Calculated properties

SnSbO4 (space group I41md) by DFT-r2SCAN => Sn 5s PDOS at EF (states/eV/Sn atom) 0.026, Sn 5p PDOS at EF (states/eV/Sn atom) 0.011, Sb 5s PDOS at EF (states/eV/Sb atom) 0.21, Sb 5p PDOS at EF (states/eV/Sb atom) 0.016, O 2p PDOS at EF (states/eV/O atom) 0.069
AlRh6Ti (space group P4/mmm, tetragonal) by DFT-r2SCAN => Ti 3d PDOS at EF (states/eV/Ti atom) 0.60, Rh 4d PDOS at EF (states/eV/Rh atom) 0.80, Al 3p PDOS at EF (states/eV/Al atom) 0.11
Cu3Ni (space group Fm-3m, cubic) by DFT-r2SCAN => Ni 3d PDOS at EF (states/eV/Ni atom) 0.74, Cu 3d PDOS at EF (states/eV/Cu atom) 0.11
ZnAuPd (space group Cm, monoclinic) by DFT-r2SCAN => Pd 4d PDOS at EF (states/eV/Pd atom) 0.14, Au 5d PDOS at EF (states/eV/Au atom) 0.058, Zn 3d PDOS at EF (states/eV/Zn atom) 0.005
Sn2Al2Ba (space group P4/nmm, tetragonal) by DFT-r2SCAN => Ba 5d PDOS at EF (states/eV/Ba atom) 0.32, Al 3p PDOS at EF (states/eV/Al atom) 0.30, Sn 5s PDOS at EF (states/eV/Sn atom) 0.046, Sn 5p PDOS at EF (states/eV/Sn atom) 0.20
MoPt2Ge2Si (space group Pmc21) by DFT-r2SCAN => Mo 4d PDOS at EF (states/eV/Mo atom) 0.48, Pt 5d PDOS at EF (states/eV/Pt atom) 0.13, Ge 4s PDOS at EF (states/eV/Ge atom) 0.026, Ge 4p PDOS at EF (states/eV/Ge atom) 0.11, Si 3p PDOS at EF (states/eV/Si atom) 0.099
Sn2Cu2Gd (space group P4/nmm, tetragonal) by DFT-r2SCAN => Gd 5d PDOS at EF (states/eV/Gd atom) 0.43, Gd 4f PDOS at EF (states/eV/Gd atom) 0.067, Cu 3d PDOS at EF (states/eV/Cu atom) 0.089, Sn 5s PDOS at EF (states/eV/Sn atom) 0.046, Sn 5p PDOS at EF (states/eV/Sn atom) 0.30
CuP2S6 (space group C2/c, monoclinic) by DFT-r2SCAN => Cu 3d PDOS at EF (states/eV/Cu atom) 0.89, P 3p PDOS at EF (states/eV/P atom) 0.025, S 3p PDOS at EF (states/eV/S atom) 0.51
Hf4FeS8 (space group C2/m, monoclinic) by DFT-r2SCAN => Fe 3d PDOS at EF (states/eV/Fe atom) 0.56, Hf 5d PDOS at EF (states/eV/Hf atom) 0.62, S 3p PDOS at EF (states/eV/S atom) 0.082
NiZrSi2 (space group Immm, orthorhombic) by DFT-r2SCAN => Zr 4d PDOS at EF (states/eV/Zr atom) 0.58, Ni 3d PDOS at EF (states/eV/Ni atom) 0.23, Si 3p PDOS at EF (states/eV/Si atom) 0.11
NiSiSb (space group P21/c) by DFT-r2SCAN => Ni 3d PDOS at EF (states/eV/Ni atom) 0.097, Si 3p PDOS at EF (states/eV/Si atom) 0.085, Sb 5s PDOS at EF (states/eV/Sb atom) 0.014, Sb 5p PDOS at EF (states/eV/Sb atom) 0.10
RuPd2Te6 (space group Pnnm, orthorhombic) by r2SCAN+rVV10 => Pd 4d PDOS at EF (states/eV/Pd atom) 0.24, Ru 4d PDOS at EF (states/eV/Ru atom) 0.56, Te 5s PDOS at EF (states/eV/Te atom) 0.028, Te 5p PDOS at EF (states/eV/Te atom) 0.32
Tl3PdRh2Y2Gd (space group Amm2, orthorhombic) by DFT-r2SCAN => Tl 6p PDOS at EF (states/eV/Tl atom) 0.62
Ca8Ir2In (space group C2) by DFT-r2SCAN => Ca 3d PDOS at EF (states/eV/Ca atom) 0.39, Ir 5d PDOS at EF (states/eV/Ir atom) 0.20, In 5s PDOS at EF (states/eV/In atom) 0.027, In 5p PDOS at EF (states/eV/In atom) 0.95
Pd2Ni2TiHf2As4 (space group Pm, monoclinic) by DFT-r2SCAN => Hf 5d PDOS at EF (states/eV/Hf atom) 0.12, Ti 3d PDOS at EF (states/eV/Ti atom) 0.30, Ni 3d PDOS at EF (states/eV/Ni atom) 0.13, Pd 4d PDOS at EF (states/eV/Pd atom) 0.048, As 4s PDOS at EF (states/eV/As atom) 0.003, As 4p PDOS at EF (states/eV/As atom) 0.057
VTi8Ge2 (space group C2/m, monoclinic) by DFT-r2SCAN => Ti 3d PDOS at EF (states/eV/Ti atom) 0.91, V 3d PDOS at EF (states/eV/V atom) 0.55, Ge 4s PDOS at EF (states/eV/Ge atom) 0.013, Ge 4p PDOS at EF (states/eV/Ge atom) 0.13
Rh2MnMgC (space group P4/mmm, tetragonal) by DFT-r2SCAN => Mn 3d PDOS at EF (states/eV/Mn atom) 0.45, Rh 4d PDOS at EF (states/eV/Rh atom) 0.54, C 2p PDOS at EF (states/eV/C atom) 0.17
PdZr4Mg (space group P4/mmm, tetragonal) by DFT-r2SCAN => Zr 4d PDOS at EF (states/eV/Zr atom) 0.84, Pd 4d PDOS at EF (states/eV/Pd atom) 0.23
Zn3Pd5 (space group Pbam, orthorhombic) by DFT-r2SCAN => Pd 4d PDOS at EF (states/eV/Pd atom) 0.20, Zn 3d PDOS at EF (states/eV/Zn atom) 0.008
Ga4Ir2ScY (space group Amm2, orthorhombic) by DFT-r2SCAN => Y 4d PDOS at EF (states/eV/Y atom) 0.71, Sc 3d PDOS at EF (states/eV/Sc atom) 0.87, Ir 5d PDOS at EF (states/eV/Ir atom) 0.53, Ga 4s PDOS at EF (states/eV/Ga atom) 0.040, Ga 4p PDOS at EF (states/eV/Ga atom) 0.39
La2Ir4GaSn3 (space group P-4m2) by DFT-r2SCAN => Sn 5p PDOS at EF (states/eV/Sn atom) 0.42
Pt3MnLa2Ge4 (space group P-4m2, tetragonal) by DFT-r2SCAN => La 5d PDOS at EF (states/eV/La atom) 0.49, La 4f PDOS at EF (states/eV/La atom) 0.092, Mn 3d PDOS at EF (states/eV/Mn atom) 0.41, Pt 5d PDOS at EF (states/eV/Pt atom) 0.25, Ge 4s PDOS at EF (states/eV/Ge atom) 0.058, Ge 4p PDOS at EF (states/eV/Ge atom) 0.31
ZnNi3Sc4 (space group P4/mmm, tetragonal) by DFT-r2SCAN => Sc 3d PDOS at EF (states/eV/Sc atom) 0.65, Ni 3d PDOS at EF (states/eV/Ni atom) 0.47, Zn 3d PDOS at EF (states/eV/Zn atom) 0.018
Ga2Cu5Cr (space group P4/mmm, tetragonal) by DFT-r2SCAN => Cr 3d PDOS at EF (states/eV/Cr atom) 0.56, Cu 3d PDOS at EF (states/eV/Cu atom) 0.087, Ga 4s PDOS at EF (states/eV/Ga atom) 0.050, Ga 4p PDOS at EF (states/eV/Ga atom) 0.36